DFT results

1. aluminum nitride, cobalt interstitial: r2SCAN with HSE06 band edges (remark: further charges may be stable) (0/−1) thermodynamic transition level above the valence band edge 4.66 eV, (0/−1) thermodynamic transition level below the conduction band edge 0.94 eV
2. CuZrF6 (P-1), (111) surface, ending in F over 2 F: DFT (r2SCAN) surface energy per unit area 0.27 J/m²
3. Ca2ScSbO6 (P21/c, monoclinic), antimony monovacancy, under the most favorable growth conditions for the defect: r2SCAN with HSE06 band edges (remark: further charges may be stable) ΔEf(q = -3) with the Fermi energy at the VBM 15.09 eV, ΔEf(q = -4) with the Fermi energy at the VBM 17.21 eV, ΔEf(q = -5) with the Fermi energy at the VBM 19.74 eV
4. ZnSn2O5 (Cmcm), O vacancy, site 8f at 0 0.05 0.11: r2SCAN with HSE06 band edges number of unpaired electrons (q = +2) 0.00, number of unpaired electrons (q = +1) 1, number of unpaired electrons (q = 0) 0.00
5. ordered GaSb0.5As0.5 (I-42d, tetragonal), carbon replacing antimony, under the most favorable growth conditions for the defect: r2SCAN+rVV10 with HSE06 band edges formation energy for EF in the middle of the band gap 1.89 eV
6. dicobalt nitride (Pnnm, orthorhombic), dilute niobium replacing cobalt: DFT (r2SCAN) (remark: with a chemical potential of 0.0 eV for the replaced atom) enthalpy of dissolution of the solute from its elemental form -1.37 eV
7. CuInSiS4 (I-4, tetragonal), phosphorus replacing silicon: hybrid DFT (HSE06) (+1/−1) thermodynamic transition level above the valence band edge 2.23 eV, (+1/−1) thermodynamic transition level below the conduction band edge 0.49 eV
8. FeNb2S4 (P-3m1, trigonal): r2SCAN+rVV10 energy cost of exfoliation per unit area (ΔE_exf) 27.7 meV/Å^2, exfoliation energy E_exf 38 meV per atom, Fermi-level DOS of the isolated layer 0.33 per eV per atom, work function W of the 2D sheet 6.02 eV, monolayer total magnetic moment 3.39 μB per formula unit
9. LaAgOTe (P4/nmm), N on Te's site: hybrid DFT (HSE06) (0/−1) thermodynamic transition level above the valence band edge 0.03 eV, (0/−1) thermodynamic transition level below the conduction band edge 2.37 eV
10. CdGa4As4Se (R3m, rhombohedral), gallium antisite on the cadmium site, under the most favorable growth conditions for the defect: r2SCAN with HSE06 band edges formation energy for EF in the middle of the band gap -0.06 eV
11. Pb0.933Ag0.067Se (Fm-3m, cubic), random alloy: r2SCAN+rVV10 ⟨dNN(Pb–Se)⟩ 3.05 Å, ⟨dNN(Ag–Se)⟩ 2.95 Å
12. BaSi4O9 (P321), F on O's site, site 6g at 0.26 0.74 0.68: hybrid DFT (HSE06) (+1/−1) thermodynamic transition level above the valence band edge 5.07 eV, (+1/−1) thermodynamic transition level below the conduction band edge 1.38 eV